Computed values

compound & case & method & remark & result \\
\hline
initially adsorbate-free p(2×2) asymmetric-dimer Si(100) slab with F added at an areal density of 13.5 nm⁻² & one impact of a neutral 15 eV Ar atom, incident along the normal, on a line that passes 0.72 Å from F 1.0 Å above the top and 1.81 Å from Si 0.2 Å below the top, slab at 0 K, depths below the host's highest atom, negative above it & r2SCAN molecular dynamics & one trajectory, not a mean & potential energy change ΔV at 320.1 fs along the trajectory 6.25 eV \\
clean Si$_{0.5}$Ge$_{0.5}$(100) with the p(2×2) buckled-dimer reconstruction & one impact of a neutral 35 eV Ar atom, incident along the normal, aimed at a point 0.1 Å from the highest Si atom, on a line that passes 0.10 Å from Si 0.9 Å below the top and 1.97 Å from Ge 3.1 Å below the top, slab at 0 K, depths below the host's highest atom, negative above it & r2SCAN molecular dynamics & one trajectory, not a mean & potential energy change ΔV at 288.4 fs along the trajectory 19.66 eV \\
amorphous HfO2 with 6.7 OH per nm², then modified (added HCl: 5.0 per nm²) & recoil ejection of HfCl3 from the surface, kick along the outward normal to the group HfCl3 as a whole with ligands that it shared with its neighbours, which has 4 Hf-O and 1 Cl-Hf bonds to the surface and whose Hf lies 1.85 Å below the highest atom, 1.19 nm² cell at 0 K, one trajectory after a recoil of 8.154 eV & r2SCAN molecular dynamics & may be off, as the trajectory didn't conserve energy well; a learned potential made the glass & potential energy change ΔV at 23.8 fs along the trajectory 1.58 eV; potential energy change ΔV at 50.8 fs along the trajectory 3.38 eV; potential energy change ΔV at 88.3 fs along the trajectory 4.90 eV; potential energy change ΔV at 134.8 fs along the trajectory 5.57 eV; potential energy change ΔV at 200.8 fs along the trajectory 5.68 eV; potential energy change ΔV at 274.44 fs along the trajectory 5.31 eV \\
initially bare Ge(100), with buckled dimers (p(2×2)), then modified (added Br: 1.6 per nm²) & recoil ejection of GeBr from the surface, kick along the outward normal to the group GeBr as a whole, which has 3 Ge-Ge bonds to the surface and whose Ge lies 2.18 Å below the highest atom, 1.28 nm² cell at 0 K, one trajectory after a recoil of 6.775 eV & r2SCAN molecular dynamics & - & potential energy change ΔV at 20.48 fs along the trajectory 0.87 eV; potential energy change ΔV at 39.89 fs along the trajectory 2.17 eV; potential energy change ΔV at 61.03 fs along the trajectory 3.05 eV; potential energy change ΔV at 89.19 fs along the trajectory 3.72 eV; potential energy change ΔV at 120 fs along the trajectory 4.34 eV; potential energy change ΔV at 158.44 fs along the trajectory 4.59 eV \\